Computed values

Crystal	Space group	Method	Result
Nb₂SiS	Pmm2	r²SCAN	total magnetic moment per atom 0.00 μB per atom
Ba₃MgNb₂O₉(101̄2) (P3̄m1) with a KZnF₃(110) (Pm3̄m) overlayer, fit 3	-	r2SCAN+rVV10 with HSE06 band edges	valence band offset (film relative to the substrate) -1.54 eV; conduction band offset (film relative to the substrate) 0.575 eV
film of Ag(100) (Fm3̄m) on PbBrF(001) (P4/nmm)	-	r2SCAN+rVV10	shortest film–substrate distance 3.08 Å; interface dipole Δ 0.0616 eV
Fm-3m KCl(110) on Fm-3m Na2Te(110), fit 3	-	r2SCAN+rVV10	ideal work of separation (W_sep) 0.308 J/m2; shortest film–substrate distance 2.81 Å; interface dipole Δ -1.04 eV